- NaO (P63/mmc): HSE calculated band gap 3.90 eV
- PdPtAg2 (F222): PET-MAD-S 1.6 (machine-learned potential) volume 16.1 Å³/atom
- V4Mo (R-3m), 16 GPa: r²SCAN lowest optical phonon at the zone centre (negative if imaginary) 225.0 cm⁻¹
- Ta5Rh2 (I4/mmm): r²SCAN lowest optical phonon at the zone centre (negative if imaginary) 62.41 cm⁻¹
- ZrAl2Ge (I4/mmm): r²SCAN phonon-limited resistivity at 300 K 27.0 μΩ cm
- Ti2NbN3 (I4/mmm): GGA-PBEsol elastic constant C33 673.1 GPa, elastic constant C44 142.0 GPa, Poisson's ratio (Hill average) 0.252, longitudinal speed of sound in a polycrystal 9.222 km/s, transverse speed of sound in a polycrystal 5.310 km/s, elastic Debye temperature 821.8 K
- PtAgZn2 (Fm-3m): HISS bulk modulus 141 GPa
- CdAlGaSe3Te (P1), +3% equibiaxial strain in (100), other strain components zero: r2SCAN+SOC calculated smallest direct gap 1.833 eV
- ScZrTi2P2 (I4mm): r²SCAN (remark: without LO-TO splitting) top optical phonon 364 cm-1
- ZnTe (P3m1): GGA-PBEsol (remark: doubtful) mean electronic relative permittivity 8.915, long-wavelength refractive index (mean over directions) 2.986; vs experimental value: ZnTe (F-43m): refractive index 2.79 (at 1064 nm); ZnTe (zincblende, F-43m): electronic permittivity 7.3
- WNb3C4 (P-6m2): BEEF-vdW density of states within about 0.2 eV of the Fermi level 0.749 states/eV per atom
- 3C-SiC (F-43m), (110) in-plane biaxial strain of +1%: r²SCAN lowest optical phonon at the zone centre (negative if imaginary) 774.1 cm⁻¹
- ScRhZn4 (F-43m): TASK mean electron mass 1.36 m_e
- Sn7Si (R3m): GGA-PBEsol volume 32.9 Å³/atom
- B19 TiPt (Pmma), +1.12% shear strain between [100] and [010]: r²SCAN (remark: without LO-TO splitting) top optical phonon 256 cm-1
- MgHfN2 (R-3m), 5 GPa: r²SCAN calculated smallest direct gap 2.790 eV